DFT results

Within HSE06, a complex of Be substituting for Ga and F substituting for N in GaN (most stable geometry for each charge state) (remark: a charge isn't stable at this strain; not checked against measurements) is found to have a (+1/-1) charge transition level above the VBM at +2% biaxial strain in the (001) plane of 3.029 eV. Ga on Hf's site next to N on O's site in HfZrO4 [Pc] (an ordered alloy, in its lowest form at each charge) was studied in HSE06 (remark: the supercell may bias an open shell's anisotropy; its two charges lie on unlike sites or axes; it may have changed its form; not checked against measurements), where its (+1/-2) charge transition level above the VBM at +2% biaxial strain in the (001) plane equals 2.381 eV.